PBEsol predicts that the Bi1 Ca1 Rh1(110) surface in Pnma (7.9 Å film) has a work function φ of 3.56 eV.
LAK predicts that a neutral Ti vacancy in Ge2 Ta1 Ti2 in P4/mbm (30-atom cell, from the pure elements) (remark: doubtful: it includes the strain energy of another functional's geometry) has a defect formation enthalpy ΔH<sub>f</sub> of 3.04 eV.
HSE06 predicts that the Al5 Ni1(11-20) surface in P-3m1 (7.0 Å film) has a theoretical electronic band gap of 0.00 eV.
HSE06 gives the (100) surface of BaCrO4 in I41/amd (7.8 Å film) an E<sub>vac</sub> − E<sub>VBM</sub> of 7.89 eV.